1. InMoO4F in C2/m: HSE06+BSE binding energy of the first direct exciton 2.173 eV, energy of the first bright exciton 3.838 eV, RI at 589 nm (incl. excitons) 1.823